Calculated properties

Within GGA-PBEsol, Zr2VCN (space group C2) (remark: without LO-TO splitting) is found to have a highest zone-center phonon of 644 cm-1.
CuSe2Y (space group C2/m, monoclinic) was studied in GGA-PBEsol, where its electron effective mass equals 0.68 m_e.
Within HSE, Al4AsP3 (space group P3m1, trigonal) is found to have a computed band gap of 2.36 eV.
As2SSeTe (space group P2/m, monoclinic) was studied in MVS, where its computed smallest direct gap equals 0.788 eV.